Compound, Space group, Method, Calculated VBM–CBM gap [eV], expt.
LiGdSe2, R-3m, HSE06, 2.4, -
CuLiF3, Cc, HSE06, 4.7, -
C20H14S2, P-1, r2SCAN+rVV10, 2.2, -
GaCu2Te2Se, Cc, HSE06, 0.0, -
BiClF8, P-1, r2SCAN+rVV10, 2.9, -
ordered Cs0.5Na0.5NO3, C2/c, HSE06, 5.4, -
SnCdSCl2, Cmcm, HSE06, 3.3, SnCdSCl2 (orthorhombic): band gap = 2.87 eV
RaLa2H8, Immm, HSE06, 2.5, -